We ran DFT (r2SCAN) on an Ir atom occupying a Si lattice site (Ir_Si) in β-Si3N4 and found that its dNN(Ir–N) at q = +2 is 1.84 Å, its distance of the Ir atom from the lattice site, charge +2 is 0.22 Å, its dNN(Ir–N) at q = +1 is 1.84 Å, its distance of the Ir atom from the lattice site, charge +1 is 0.29 Å, its dNN(Ir–N) at q = 0 is 1.88 Å and its distance of the Ir atom from the lattice site, charge 0 is 0.36 Å.